Task: estimate the r2SCAN+rVV10 result for Fm-3m TmN(100) on Pmn21 Cu2HgSiSe4(110).
Answer: work of separation 0.728 J/m2, shortest nearest-neighbour distance across the interface 1.96 angstrom and dipole potential step across the interface -1.45 eV

Task: estimate the r2SCAN+rVV10 with HSE06 band edges result for R-3m Sb2Te3(0001) on P42/nmc HgI2(001).
Answer: VBO (Sb2Te3 relative to HgI2) 1.38 eV and CBO (Sb2Te3 relative to HgI2) -0.173 eV

Q: What does HSE06 with r2SCAN's spin-orbit shift give for PtS2 on WS2?
A: The calculated band gap of WS2 is 2.04 eV and the calculated band gap of PtS2 is 2.62 eV.

Q: What does r2SCAN+rVV10 give for rhombohedral Al2O3 (01-12) with an orthorhombic PbCl2 (001) overlayer?
A: The work of separation is 0.608 J/m2, the shortest nearest-neighbour distance across the interface is 2.38 angstrom and the dipole potential step across the interface is -0.308 eV.

Task: estimate the r2SCAN+rVV10 result for orthorhombic KNbO3 (010) with a fcc Au (100) overlayer, coincidence cell 3.
Answer: shortest nearest-neighbour distance across the interface 2.25 angstrom and dipole potential step across the interface 0.835 eV

Q: What does a dielectric-dependent hybrid + SOC give for the interface of SrSnO3 with SrTiO3, strained to SrSn0.5Ti0.5O3 (001) (remark: this method failed a lab check: barrier for electrons)?
A: The CBO (SrTiO3 relative to SrSnO3) is -0.183 eV.

Q: What does r2SCAN+rVV10 give for cubic AgSbF6 (100) with a cubic GeTe (100) overlayer?
A: The work of separation is 0.609 J/m2, the shortest nearest-neighbour distance across the interface is 2.69 angstrom and the dipole potential step across the interface is -1.14 eV.

Q: What does r2SCAN+rVV10 give for tetragonal Bi2OS2 (001) with a hexagonal Re (0001) overlayer (remark: this method failed a lab check: work of separation)?
A: The work of separation is 2.38 J/m2.

Task: estimate the r²SCAN result for a film of AlIr on SiO2 (remark: a learned potential made the glass).
Answer: effective work function (EWF) 4.14 eV, metal work function after separation from the dielectric 4.29 eV and work of adhesion W_ad for rigid separation 1.17 J/m2

Task: estimate the r2SCAN+rVV10 with HSE06 band edges result for monolayer Bi2Se3 on Pd(110) (remark: the sheet didn't stay whole; this method failed a lab check: a barrier's change between two contacts, against spectra).
Answer: Schottky barrier to the valence band 1.31 eV

Q: What does r2SCAN+rVV10 give for P63/mmc VP(10-10) on F-43m CdTe(110)?
A: The shortest nearest-neighbour distance across the interface is 2.47 angstrom and the dipole potential step across the interface is 0.376 eV.

Q: What does HSE06 with r2SCAN's spin-orbit shift give for Mo0.75W0.25S2 on HfSe2?
A: The calculated band gap of HfSe2 is 1.13 eV and the calculated band gap of Mo0.75W0.25S2 is 2.06 eV.

Q: What does r2SCAN+rVV10 with HSE06 band edges give for a tetragonal CuGaS2 (101)/cubic Na2Se (110) junction, coincidence cell 2?
A: The VBO (CuGaS2 relative to Na2Se) is 0.740 eV and the CBO (CuGaS2 relative to Na2Se) is -0.0239 eV.

Task: estimate the r2SCAN+rVV10 with HSE06 band edges result for a rhombohedral LiCoO2 (0001)/rhombohedral Al2O3 (0001) junction.
Answer: VBO (LiCoO2 relative to Al2O3) 0.0243 eV and CBO (LiCoO2 relative to Al2O3) -3.92 eV

Task: estimate the r2SCAN+rVV10 result for rhombohedral NaYS2 (0001) with an orthorhombic ZrPtGe (001) overlayer (remark: this method failed a lab check: work of separation).
Answer: work of separation 0.979 J/m2

Q: What does r2SCAN+rVV10 give for tetragonal AlInP2 (112) [zincblende (110)] with a rutile CoF2 (100) overlayer?
A: The work of separation is 1.23 J/m2, the shortest nearest-neighbour distance across the interface is 1.84 angstrom and the dipole potential step across the interface is -0.109 eV.